DFT results

formula  case  method  remark  result
glassy InGaZnO4  O atom (bonded to 2 In and 1 Ga; 3.80 Å from the defect) at an O vacancy holding two H (charge +2; as one H on metal and a hydroxyl; the missing O was bonded to 3 In and 1 Zn; nearest metals In at 1.8 Å, Zn at 2.0 Å, In at 2.4 Å, In at 2.6 Å and Ga at 3.5 Å)  HSE06 on r²SCAN geometries  such values missed their lab check; a learned potential made the glass; includes a lasting rearrangement of the glass  ¹⁷O C_Q 5.00 MHz
amorphous multicomponent oxide with In, Ga and Zn cations in a mole ratio of 3:1:2  O atom (bonded to 3 In and 1 Ga at 1.94 to 2.29 Å), pristine structure from quench run 6  HSE06 on r²SCAN geometries  such values missed their lab check; a learned potential made the glass  ¹⁷O C_Q 2.31 MHz
amorphous multicomponent oxide with In, Ga and Zn cations in a mole ratio of 1:1:2  O atom (bonded to 2 In and 1 Zn; 3.82 Å from the defect) at interstitial H (charge +1; as a hydroxyl; nearest metals Zn at 2.3 Å, In at 2.5 Å, Zn at 2.6 Å, In at 2.7 Å and Zn at 3.2 Å)  LAK on r²SCAN geometries  such values missed their lab check; a learned potential made the glass  ¹⁷O C_Q 5.43 MHz
amorphous multicomponent oxide with In, Ga and Zn cations in a mole ratio of 1:1:4  O atom (bonded to 1 Ga and 3 Zn; 3.93 Å from the defect) at interstitial H (charge +1; as a hydroxyl; nearest metals In at 2.5 Å, Zn at 2.5 Å, Zn at 2.5 Å, Zn at 2.7 Å and In at 2.8 Å)  LAK on r²SCAN geometries  such values missed their lab check; a learned potential made the glass; includes a lasting rearrangement of the glass  ¹⁷O C_Q -2.43 MHz
amorphous In2O3  O atom (bonded to 3 In; 3.33 Å from the defect) at an O vacancy (charge +2; the missing O was bonded to 4 In; nearest metals In at 2.5 Å, In at 2.6 Å, In at 2.6 Å, In at 2.8 Å and In at 3.3 Å)  HSE06 on r²SCAN geometries  such values missed their lab check; a learned potential made the glass  ¹⁷O C_Q 4.43 MHz
Ga-Zn-O in the amorphous phase (Ga:Zn at. ratio 1:2)  O atom (bonded to 4 Zn; 3.86 Å from the defect) at interstitial H (charge -1; as a hydroxyl; nearest metals Zn at 2.4 Å, Ga at 2.5 Å, Zn at 2.5 Å, Zn at 2.5 Å and Ga at 3.0 Å)  HSE06 on r²SCAN geometries  such values missed their lab check; a learned potential made the glass; metals trap two of the electrons, and in HSE06 such forms are almost never as stable as charge +1  ¹⁷O C_Q -1.86 MHz
In-Ga-O in the amorphous phase (In:Ga at. ratio 1:5)  O atom (bonded to 1 In and 2 Ga at 1.87 to 2.13 Å), pristine structure from quench run 2  HSE06 on r²SCAN geometries  such values missed their lab check; a learned potential made the glass  ¹⁷O C_Q 6.74 MHz
amorphous multicomponent oxide with In, Ga and Zn cations in a mole ratio of 1:3:2  O atom (bonded to 2 Ga and 1 Zn; 3.71 Å from the defect) at an O vacancy holding one H (charge -1; as H on metal; the missing O was bonded to 1 In and 2 Ga; nearest metals Ga at 1.8 Å, Ga at 2.0 Å, Ga at 2.8 Å, In at 3.0 Å and Zn at 3.3 Å)  r2SCAN  such values missed their lab check; a learned potential made the glass; metals trap two of the electrons, and in HSE06 such forms are almost never as stable as charge +1; includes a lasting rearrangement of the glass  ¹⁷O C_Q 5.17 MHz; quadrupole asymmetry parameter η 0.36